Calculated properties

Ca2Zn2Si3 in Cmcm by r2SCAN => absorptive part of the interband relative permittivity at 3 eV 22, absorptive part of the interband relative permittivity at 5 eV 6.6
Ni<sub>2</sub>Y<sub>2</sub>B<sub>2</sub>CN in P4mm by r2SCAN => absorptive part of the interband relative permittivity at 0.5 eV 27, absorptive part of the interband relative permittivity at 0.75 eV 17, absorptive part of the interband relative permittivity at 1 eV 15, absorptive part of the interband relative permittivity at 1.25 eV 19, absorptive part of the interband relative permittivity at 1.5 eV 16, absorptive part of the interband relative permittivity at 2 eV 12
TaSbSe<sub>4</sub> in C2/m by r²SCAN+rVV10 => absorptive part of the interband relative permittivity at 0.5 eV 7.3, absorptive part of the interband relative permittivity at 0.75 eV 11, absorptive part of the interband relative permittivity at 1 eV 17, absorptive part of the interband relative permittivity at 1.25 eV 23, absorptive part of the interband relative permittivity at 1.5 eV 17, absorptive part of the interband relative permittivity at 2 eV 8.0
EuCd2Sb2 in P-3m1 by r²SCAN+rVV10 => absorptive part of the interband relative permittivity at 3 eV 22, absorptive part of the interband relative permittivity at 5 eV 8.3